Task: estimate the HSE06 (partly with r²SCAN force constants) + T-matrix and Boltzmann transport result for Ge at the Zn position (Ge_Zn) in GaInZnO4 [No. 160] (ordered model, q = +2, n_def = 1×10²⁰ cm⁻³, without phonon-carrier scattering) (remark: the same calculation in r2SCAN missed its lab check on dopants that give free carriers; the defect's scattering is probably a little low; the real, disordered material conducts heat much less well).
Answer: average phonon-defect relaxation rate 1/τ at 0.5 THz, force-constant change only 0.024 ns⁻¹ and average phonon-defect relaxation rate 1/τ at 1 THz, force-constant change only 0.58 ns⁻¹